First-principles data

With rev-vdW-DF2, we obtain for Bi2Ca2Te5 [P-3m1] a net magnetic moment μ of 0.00 μ_B/atom.